DFT results

| Formula | Space group | Theory | Result |
|---|---|---|---|
| LiTeO2Br | No. 11 | r²SCAN+rVV10 | V/N 17.1 Å³ per atom |
| SrCd2TeO6 | No. 2 | r²SCAN+rVV10 | density 6.80 g/cm³; E_compound − E_competing phases 4 meV atom⁻¹; atomization energy per atom 4.22 eV atom⁻¹ |